DFT results

## CuIrNi2 (Cmmm), recoil-free γ-ray resonance absorption by iridium-193
r²SCAN results
isomer shift at Ir nuclei with respect to a metallic Ir absorber: 1.05 mm/s

## IrSrIO6 (P312), recoil-free γ-ray resonance absorption by iridium-193
r²SCAN results
isomer shift at Ir nuclei with respect to a metallic Ir absorber: -1.63 mm/s

## CaLaIrGa (Amm2), 193Ir Mössbauer spectrum
r²SCAN results
isomer shift at Ir nuclei with respect to a metallic Ir absorber: 1.87 mm/s

## IrNi2Sc3 (P-3m1), recoil-free γ-ray resonance absorption by iridium-193
r²SCAN results
isomer shift at Ir nuclei with respect to a metallic Ir absorber: 2.22 mm/s

## Ir2CuB2 (I4/mmm), 193Ir Mössbauer spectrum
r²SCAN results
isomer shift at Ir nuclei with respect to a metallic Ir absorber: 0.17 mm/s

## HfFeIrSn (F-43m), 193Ir Mössbauer spectrum
r²SCAN results
isomer shift at Ir nuclei with respect to a metallic Ir absorber: 0.22 mm/s

## Ir2CoLa8 (C2/m), recoil-free γ-ray resonance absorption by iridium-193
r²SCAN results
isomer shift at Ir nuclei with respect to a metallic Ir absorber: 3.12 mm/s

## GeIrTe4 (C2/m), recoil-free γ-ray resonance absorption by iridium-193
r2SCAN+rVV10 results
isomer shift at Ir nuclei with respect to a metallic Ir absorber: -0.67 mm/s

## GaCuIrFe (F-43m), recoil-free γ-ray resonance absorption by iridium-193
r²SCAN results
isomer shift at Ir nuclei with respect to a metallic Ir absorber: 0.32 mm/s
quadrupolar splitting for Ir: 0.00 mm/s

## Sn7Ir2La3 (Cmmm), recoil-free γ-ray resonance absorption by iridium-193
r²SCAN results
isomer shift at Ir nuclei with respect to a metallic Ir absorber: -0.50 mm/s

## IrSnCuS4 (Imma), recoil-free γ-ray resonance absorption by iridium-193
r²SCAN results
isomer shift at Ir nuclei with respect to a metallic Ir absorber: -0.92 mm/s

## La3IrSi3 (C2/m), 193Ir Mössbauer spectrum
r²SCAN results
isomer shift at Ir nuclei with respect to a metallic Ir absorber: 0.85 mm/s